DFT results

formula & space group & system & method & result \\
\hline
Pt$_5$S$_5$Se$_4$Te & P3m1 & - & TM & electronic DOS in a window of about ±0.4 eV centered on the Fermi energy 0.246 states/eV per atom \\
calcium metavanadate (CaV$_2$O$_6$) & C2/c & Ti dopant on a vanadium site, 1 in 8 & HSE06 hybrid DFT & calculated widest gap in the density of states around E$_F$ 2.595 eV; calculated HOMO-LUMO gap 2.595 eV; total spin moment m$_s$ of the cell 1 μ_B; maximum spin magnetic moment on a single atom 0.814 μ_B \\